Task: estimate the HSE06 result for TiHf3N (Pm-3m).
Answer: DOS near EF (about ±0.4 eV) 0.705 states/eV per atom, shear modulus (VRH average) 98.19 GPa, Hill-averaged Young's modulus 243.9 GPa, elastic constant C11 273.1 GPa, elastic constant C12 99.76 GPa and elastic constant C44 106.7 GPa

Q: What does BEEF-vdW give for the (10-11) face of Mg2SrAs2 (P-3m1) (13.5 Å film)?
A: The E_vac − E_VBM is 4.05 eV.

Q: What does r2SCAN give for the (100) face of NiFeZrSi2 (I-4m2) (3.7 Å film)?
A: The DOS near EF (about ±0.2 eV) is 0.546 states/eV per atom.

Task: estimate the PBEsol result for Be3CuS4 (P-43m).
Answer: E_f -0.82 eV atom⁻¹